DFT results

formula	system	theory	remark	result
β-Si3N4(0001) terminated with 6.0 NH2 and 6.0 NH groups per nm²	reaction N-H* + Mg(EtCp)2 → N-Mg(EtCp)* + EtCpH (first ligand exchange), computational cell spanning 1.50 nm^2	r²SCAN+rVV10	not checked against measurements; includes a rearrangement after desorption	ΔE_des (gaseous product) -0.02 eV
bixbyite Y2O3(111) fluorinated to 9.3 F nm⁻²	etch step *YF3 + *O + HF(g) + H2O(g) → *YF3-F + *O-H + H2O(g) (HF splitting its H-F bond over YF3 and O, with H2O as the proton's relay), lateral cell size: 1.94 nm²	RPBE//r²SCAN+rVV10	not checked against measurements; a better way to the gas may need less; the surface has many forms, and lower ones may exist	E_des of the gaseous product 0.19 eV
hydroxylated hexagonal La2O3(0001), with 10.0 OH per nm²	etch step *La + *OH + HF(g) → *La-F + H2O(g) (HF turning OH into H2O), lateral cell size: 1.20 nm²	HSE06-D3(BJ)//r²SCAN+rVV10	not checked against measurements; a better way to the gas may need less; the surface has many forms, and lower ones may exist; the surface is metastable, as it has a lower form	E_des of the gaseous product 0.62 eV
α-cristobalite SiO2(101) with an F coverage of 4.9 nm⁻²	etch step (*O)SiF3 + Cl(g) → *O• + SiClF3(g) (Cl• breaking the last Si-O back bond, from the Si side; once the site has reacted with 2 HF), in-plane supercell area: 1.63 nm2	RPBE//r²SCAN+rVV10	not checked against measurements	E_des(product) -0.13 eV
GaAs(110) with OH singly bound to each top Ga and H singly bound to each top As	etch step *Ga + *AsH + HF(g) + NH3(g) → *Ga-F + *AsH-H + NH3(g) (HF splitting its H-F bond over Ga and AsH, with NH3 as the proton's relay), in-plane supercell area: 1.35 nm2	ωB97M-V//r²SCAN+rVV10	not checked against measurements; a better way to the gas may need less; other bonds change too; the surface is metastable, as it has a lower form	E_des(product) 0.65 eV
Si(100) 2×1 with both atoms of every dimer bearing one H	etch step (*Si)SiBr3 + Br(g) → *Si• + SiBr4(g) (Br• breaking the last Si-Si back bond; once the site has reacted with 2 HBr), in-plane supercell area: 1.18 nm2	HSE06-D3(BJ)//r²SCAN+rVV10	not checked against measurements; the path was followed in a higher electronic state	E_des(product) 0.64 eV
Ge(100)-(2×1), with one SH and one H on each dimer, and every SH on the same side of the row	etch step (*Ge)2(*GeH)Ge(SH) + H2O(g) + H2O(g) → (*Ge)(*GeH)Ge(OH)(SH) + *GeH + H2O(g) (H2O breaking the Ge-Ge back bond, with a second H2O as the proton's relay), at a site where one Ge atom starts bonded to S at 2.26, Ge at 2.45, Ge at 2.46, Ge at 2.50 Å, 1.28 nm² cell	ωB97M-V//r²SCAN+rVV10	not checked against measurements; a better way to the gas may need less	E_des(product) 0.56 eV
amorphous Si2N2O with 1.7 NH2, 3.4 OH and 3.4 NH per nm²	etch step (*O)SiF3 + HF(g) → *OH + SiF4(g) (HF breaking the last Si-O back bond, with a neighbouring group of the surface as the proton's relay; once the site has reacted with 2 HF; the site also has a dative bond to *NH2), at the Si that starts bonded to F at 1.64, F at 1.64, F at 1.67, N at 1.74 and O at 1.77 Å, whose 1.77 Å bond breaks, 1.18 nm² cell	rev-vdW-DF2//r²SCAN+rVV10	not checked against measurements; a better way to the gas may need less; its edge-sharing tetrahedra may be unusually reactive; one patch of a glass that a learned potential made; one site of one small amorphous model; other bonds change too; the reference surface relaxed to a lower form; the surface is metastable, as it has a lower form	E_des of the gaseous product 0.21 eV
OH-terminated amorphous Ta2O5 (4.7 OH nm⁻²)	etch step *Ta + *OH + HBr(g) → *Ta-Br + H2O(g) (HBr turning OH into H2O), Ta site with six starting O neighbours at 1.86, 1.90, 1.93, 1.97, 2.16, 2.17 Å, cell area 1.27 nm²	rev-vdW-DF2//r²SCAN+rVV10	not checked against measurements; a better way to the gas may need less; one patch of a glass that a learned potential made; the surface is metastable, as it has a lower form	E_des of the gaseous product 0.21 eV